Computed values

Experiment gives Si0.8Ge0.2 (alloy, amorphous) an optical gap of 1.62 eV (film, hydrogenated (a-Si1-xGex:H), glow discharge). GeSi4 (space group R-3m) (+0.75% uniaxial strain along [1-100]) was studied in PBE, where its computed band gap Eg equals 0.49 eV.
Within PBE+D3, ordered Mg₀.₅Zn₀.₅Sn₀.₅Ge₀.₅O₃ (space group R3, no. 146) is found to have a computed band gap Eg of 2.41 eV.
When unstrained Sb2Te3 (tetradymite, R-3m) is measured, the band gap is 0.3 eV (298 K). Within HSE06, Sb2Te3 (space group R-3m) (+3% biaxial strain in the (0001) plane) (remark: doubtful: the step to a band edge, which was taken from another method's bands, may not hold here) is found to have a computed band gap Eg of 0.00 eV.
ordered In₀.₂Ga₀.₆Al₀.₂P (space group R3m, no. 160) was studied in HSE03, where its computed band gap Eg equals 1.84 eV.
Experiment gives unstrained TiO2 (rutile, P42/mnm) a band gap of 3.0 eV (direct). Within PBE, rutile titania (in the MoO₂ lattice) is found to have a computed band gap Eg of 1.59 eV.
Al₃NPSb (space group P3m1, no. 156) was studied in revPBE+D3(BJ), where its computed band gap Eg equals 0.00 eV.
Within PBE, Ba₂SnTiO₆ (space group P4/mmm, no. 123) (in the Pb₂SnTiO₆ lattice) is found to have a computed band gap Eg of 1.88 eV.
Measurements on CdS (P63mc) find a band gap of 2.42 eV (bulk). rock-salt cadmium sulphide was studied in HSE06, where its computed band gap Eg equals 1.22 eV.